Calculated properties

We ran LAK on r2SCAN geometries on an In atom (with a share of the trapped electrons; neighbours O at 2.13, 2.19, 2.20 and 2.31 Å; nearest metal Zn at 2.52 Å; 3.7 Å from the defect) at an O vacancy holding one H (charge -1; as H on metal; the missing O was bonded to 1 In, 2 Ga and 1 Zn; nearest metals Ga at 1.8 Å, In at 2.5 Å, Ga at 2.5 Å, Zn at 2.7 Å and Zn at 2.9 Å) in a-InGaZnO₄ (low density, 5.53 g/cc) (remark: such values missed their lab check, which had only other elements; a learned potential made the glass; it may ionize in a larger cell; metals trap two of the electrons, and in HSE06 such forms are almost never as stable as charge +1; includes a lasting rearrangement of the glass) and found that its C_Q (e²qQ/h) of ¹¹⁵In is -311 MHz and its asymmetry parameter of the nuclear quadrupole interaction is 0.16.